Calculated properties

Within HSE06, B2CoIr2Sc (Cccm) is found to have a vt (polycrystal) of 3.312 km/s and a Debye temperature ΘD from the average sound velocity of 481.6 K.
Nb3PtTa (Cmmm) was studied in PET-MAD-S 1.6 (machine-learned potential), where its vt (polycrystal) equals 2.057 km/s and its Debye temperature ΘD from the average sound velocity equals 265.2 K.